Calculated properties

gaseous [AlMe2(OiPr)]2 (name: isopropoxodimethylaluminium dimer) was studied in G0W0@ωB97X-D3(BJ)//ωB97X-D3(BJ) (remark: not checked against measurements), where its binding energy of occupied level 20 (counted from the highest, with levels of like energy grouped) equals 20.3 eV, its binding energy of occupied level 21 (counted from the highest, with levels of like energy grouped) equals 21.4 eV, its binding energy of occupied level 22 (counted from the highest, with levels of like energy grouped) equals 22.9 eV, its binding energy of occupied level 23 (counted from the highest, with levels of like energy grouped) equals 25.0 eV, its binding energy of occupied level 24 (counted from the highest, with levels of like energy grouped) equals 30.9 eV and its binding energy of occupied level 25 (counted from the highest, with levels of like energy grouped) equals 31.5 eV.